| Compound | Space group | Case | Theory | Remark | Result |
|---|---|---|---|---|---|
| intermediate complex on the reactant side of the transition state for the gas-phase insertion HfI₄ + SiF₂ → Hf(SiF₂I)I₃ | - | multiplicity = 1 | ωB97M-V//ωB97X-D3(BJ) | not checked against measurements | enthalpy at 298 K relative to the separated reactants -32.2 kJ/mol |
| dimerized Ge(100)-(2×1) with one terminal Ge-H bond per dimer atom | - | etch step (*Ge)2(*GeH)GeI + HI(g) → (*Ge)2GeI2 + *GeH2 (HI breaking the Ge-Ge dimer bond), simulation box with 1.28 nm² in-plane area | HSE06-D3(BJ)//r2SCAN+rVV10 | not checked against measurements | adsorption energy before reaction (negative if bound) -0.32 eV; reaction energy (from the separated reactants to the product) -0.42 eV |
| monoclinic HfO2 | P21/c | C on O's site next to Nb on Hf's site, charge 0, spin 1/2, on the O site with 4 Hf at a mean 2.20 Å, about C1 symmetry, nucleus: O with 3 Hf at 2.12 to 2.26 Å and 1 Nb at 2.30 Å, 2.61 Å from the atom with the most spin | HSE06 | this charge is never the stable one | principal ¹⁷O hyperfine value (smallest in size) -11.1 MHz; principal ¹⁷O hyperfine value (middle in size) -11.3 MHz; principal ¹⁷O hyperfine value (largest in size) -25.5 MHz; core-polarization part of the isotropic ¹⁷O hyperfine coupling 3.54 MHz |
| gaseous MoO2(NH2)(iPr-amd)⁻ | - | doublet, anion of: amido(N,N'-diisopropylacetamidinato)dioxomolybdenum | ωB97X-D3(BJ) | - | Mo-O distance (center to ligand) 1.725 Å; shortest Mo-N distance (center to ligand) 2.012 Å; longest Mo-N distance (center to ligand) 2.324 Å; smallest N-Mo-N angle 57 degrees; largest N-Mo-N angle 94 degrees; smallest N-Mo-O angle 90 degrees |
| (0001) face of beta-Si₃N₄ bearing 6.0 NH₂ and 6.0 NH species per square nanometre | - | C atom (in C6H14O3V; bonded to H, O and 2 C; one of 2 alike) of the adsorbed product of the step N-H* + VO(OiPr)3 → N-VO(OiPr)2* + iPrOH, at a coverage of 0.67/nm² | r2SCAN ΔSCF on r2SCAN+rVV10 geometries | not checked against measurements; the product may have lower forms | core-level C 1s binding-energy shift (relative to C bonded to H, O and 2 C in gaseous VO(OiPr)3) -1.23 eV; initial-state part of the C 1s shift (relative to C bonded to H, O and 2 C in gaseous VO(OiPr)3) -0.37 eV; final-state (screening) part of the C 1s shift (relative to C bonded to H, O and 2 C in gaseous VO(OiPr)3) -0.86 eV |
| perovskite BaTiO3 with 3 La for Ba and 3 Al for Ti in 8 formula units | - | one quasi-random cell, stress-free, space group Cm, pseudocubic axes a ≤ b ≤ c | LDA | not checked against measurements; includes local shifts around the defects | mean polar displacement of Ti along a 0.005 Å; mean polar displacement of Ti along b 0.002 Å; mean polar displacement of Ti along c 0.002 Å |
| Ni(111) carrying one adatom | - | reaction Ni(PF3)* → Ni(PF3)(g) at the added Ni atom (originally bonded to 3 Ni), periodic surface cell, 1.30 nm² in area | RPBE//r2SCAN+rVV10 | not checked against measurements; a state may be metastable | desorption energy of the etch product 2.23 eV |
| the gas-phase ion-pair formation e⁻ + Te(NMe2)2 → Te(NMe2)⁻ + NMe2⁺ (rearranged) + e⁻ | - | - | CCSD(T)//ωB97X-D3(BJ) | not checked against measurements | thermochemical threshold energy at 0 K 5.91 eV |
| cyclo[CH(SiI₃)CHCHCHCH](ads) → cyclo[CH(SiI₂)CHCHCHCH](ads) + I(ads) on Mo/Si-terminated MoSi₂(110) (tetragonal phase) | - | - | rev-vdW-DF2 | this method missed its lab check; an earlier saddle may be higher | activation barrier from the adsorbed reactant 0.18 eV; energy of the transition state relative to the gas-phase reactant -2.83 eV |
| In-Ga-Zn oxide (amorphous, 1:3:2 metal atomic ratio) | - | Zn atom (with a share of the trapped electrons; neighbours O at 1.94, 1.98 and 2.09 Å; nearest metal In at 2.59 Å; 1.91 Å from the defect) at an O vacancy (charge 0; the missing O was bonded to 2 In, 1 Ga and 1 Zn; nearest metals In at 1.8 Å, Zn at 1.9 Å, In at 2.3 Å, Zn at 3.2 Å and Ga at 3.2 Å) | LAK on r2SCAN geometries | such values missed their lab check; a learned potential made the glass; includes a lasting rearrangement of the glass | quadrupole coupling C_Q of ⁶⁷Zn 19.2 MHz; field-gradient asymmetry η 0.30 |
| α-cristobalite SiO2(101) with 4.9 single silanols per nm² | - | N atom (in a molecule with no bond to the surface; bonded to 2 H and C; accepting an H bond from O, donating an H bond to O) of intact adsorbed ethylenediamine, coverage 0.61 per nm² | HSE06 ΔSCF on r2SCAN+rVV10 geometries | its lab check passed, but had no case like this | core-level N 1s binding energy (from the vacuum level of the adsorbate-free surface, calibrated to one measured line) 405.13 eV |
| product complex of the gas-phase ligand exchange Mo(N(CH3)2)4 + Al(CH3)3 → Mo(N(CH3)2)3(CH3) + Al(N(CH3)2)(CH3)2 | - | multiplicity = 1 | ωB97X-V | spin-contaminated | Al-N distance (bond that the reaction forms) 1.92 Å; Al-N Mayer bond order (bond that the reaction forms) 0.64 |